TASK gives PbZnSe2 [P3m1] a reciprocal of the direction-averaged inverse hole effective mass of 0.543 m_0.